{"compound": "NaHgF4", "space_group": "I-4m2", "method": "DFT (r2SCAN)", "largest atomic moment [μB]": 0.31, "magnetisation [T]": 0.00, "lead of parallel spins over the best other order [meV per magnetic atom]": -17}